Simulation summary

Task: estimate the DFT (PBEsol) result for ordered GaP0.75Sb0.25 (space group R3m, no. 160) (constrained to the In4P3Sb lattice).
Answer: lowest Γ-point phonon frequency excluding acoustic modes (imaginary reported as negative) 47.96 cm⁻¹

Task: estimate the PET-OMAD-S (machine-learned potential) result for Ti5CN4 (space group R-3m, no. 166) (-2% (0001) biaxial strain).
Answer: total energy per atom referenced to zero strain 12.00 meV/atom and mean in-plane normal stress in the tension-positive convention -10.29 GPa

Task: estimate the SevenNet-0 (machine-learned potential) result for PbGeO2 (space group Pnma, no. 62) (remark: doubtful: it includes the strain energy of another functional's geometry).
Answer: heat of formation -1.22 eV atom⁻¹

Q: What does MEAM (force field) give for Pt5Al3 (space group Pbam) (+2.4% biaxial strain in the (001) plane, other dimensions held)?
A: The total energy per atom referenced to zero strain is 24.73 meV/atom and the mean in-plane normal stress in the tension-positive convention is 10.74 GPa.

Task: estimate the DFT (PBEsol) result for NiPdCoMn (space group Pmmm, no. 47).
Answer: magnetization M 1.37 μ_B/atom

Task: estimate the GW (G0W0@PBE) result for rock-salt MgSe (space group Fm-3m, no. 225) (+2.4% (111) biaxial strain, out-of-plane dimension fixed).
Answer: calculated min. direct gap 3.397 eV
Experiment gives unstrained MgSe (zinc blende, F-43m) a band gap of 4.05 eV (300 K).

Q: What does r²SCAN+D3(BJ) give for HfSn3S8 (space group P-4m2) (at 6 GPa)?
A: The unit-cell edge length a is 4.208 angstrom, the lattice parameter c is 13.86 angstrom, the D_calc is 5.350 g/cc, the mean nearest-neighbour (NN) spacing is 2.442 angstrom, the shortest Hf–neighbor distance in the first coordination shell is 2.411 angstrom and the maximum first-shell bond length around hafnium is 2.411 angstrom.

Task: estimate the DFT (PBE) result for TaN (space group P63/mmc) (on the lattice of MoN).
Answer: DOS within ~0.2 eV of E_F 0.277 states/eV per atom and average electron speed at the Fermi level 4.863 10⁵ m/s

Q: What does PBE+rVV10L give for a sheet of InSbSeTe2?
A: The calculated min. direct gap is 0.618 eV.

Q: What does r2SCAN meta-GGA give for Sn4C3Ge (space group P-43m, no. 215)?
A: The G_H is 63.13 GPa, the E_VRH is 157.2 GPa, the elastic modulus C11 is 162.8 GPa, the elastic modulus C12 is 72.66 GPa, the elastic modulus C44 is 79.13 GPa and the Poisson's ratio (Voigt–Reuss–Hill average) is 0.245.

Task: estimate the PET-OMAD-S (machine-learned potential) result for YSc3B2N6 (space group Cm, no. 8) (-2% (100) biaxial strain).
Answer: V/N 14.1 Å^3/atom

Q: What does r2SCAN meta-GGA give for Ni3PdRu4Si4 (space group Pm, no. 6) (uniaxial strain ε = -1% along [010])?
A: The V/N is 12.4 Å^3/atom.